* NC|Si2|CH3 at +1.9% strain with 25×10¹² electrons per cm²: our DFT code (LDA, rigid bands) electric-field-induced band gap shift 11 meV, V$_G$ -1.32 V, capacitance-equivalent oxide thickness 1.67 nm
* Cl|Si1Ge4Si1|H at +2% strain with 10.5×10¹² holes per cm²: VASP (PBE, rigid bands) electric-field-induced band gap shift -62 meV, V$_G$ -1.57 V, capacitance-equivalent oxide thickness 1.74 nm
* Cl/Si$_5$/NC under 2% compressive strain at a sheet hole density of 2.5×10¹³ cm⁻²: r2SCAN electric-field-induced band gap shift -66 meV, V$_G$ -2.86 V, capacitance-equivalent oxide thickness 1.52 nm
* CH3|Si3|H at −2.6% strain with 5×10¹² electrons per cm²: VASP (PBE, rigid bands) electric-field-induced band gap shift -3 meV
* H|Si2Ge1Si2|CH3 at −3% strain with 16.5×10¹² holes per cm²: r2SCAN electric-field-induced band gap shift -39 meV
* H|Ge1Si1|H at −1% strain with 8.5×10¹² holes per cm²: our DFT code (LDA, charged gate) electric-field-induced band gap shift 51 meV
* Br|Ge4|Cl at −0.7% strain with 8.5×10¹² holes per cm²: our DFT code (LDA, charged gate) electric-field-induced band gap shift -22 meV, V$_G$ -1.52 V
* Br|Si1Ge3Si1|Br at +2% strain with 15×10¹² electrons per cm²: r2SCAN electric-field-induced band gap shift -46 meV, V$_G$ 1.08 V, capacitance-equivalent oxide thickness 1.68 nm
* H|Si2|Cl at −0.5% strain with 16.5×10¹² holes per cm²: our DFT code (LDA, charged gate) electric-field-induced band gap shift -27 meV, V$_G$ -1.54 V, capacitance-equivalent oxide thickness 1.70 nm
* hole-doped H/Si$_2$/Br (p = 2×10¹³ cm⁻², strain ε = −1.5%): r2SCAN electric-field-induced band gap shift -38 meV, V$_G$ -1.68 V, capacitance-equivalent oxide thickness 1.72 nm
* H|Si2|H at +0.18% strain with 21×10¹² holes per cm²: r2SCAN electric-field-induced band gap shift -6 meV, V$_G$ -2.12 V, capacitance-equivalent oxide thickness 1.70 nm
* H|Si2|H with 14×10¹² holes per cm²: VASP (PBE, rigid bands) electric-field-induced band gap shift -6 meV, capacitance-equivalent oxide thickness 1.70 nm
* CN|Si1Ge2Si1|CH3 at +1.9% strain with 21×10¹² electrons per cm²: our DFT code (LDA, rigid bands) electric-field-induced band gap shift -16 meV, V$_G$ -1.86 V, capacitance-equivalent oxide thickness 1.97 nm
* H/Si$_4$/H at 1.5% tensile strain and an electron density of 1.6×10¹³ cm⁻²: VASP (PBE, rigid bands) electric-field-induced band gap shift -29 meV, V$_G$ 2.03 V, capacitance-equivalent oxide thickness 1.78 nm
* Cl|Si4|H with 5.5×10¹² electrons per cm²: VASP (PBE, rigid bands) electric-field-induced band gap shift 15 meV
* H|Ge3|F at −1.5% strain with 8×10¹² holes per cm²: our DFT code (LDA, rigid bands) electric-field-induced band gap shift -39 meV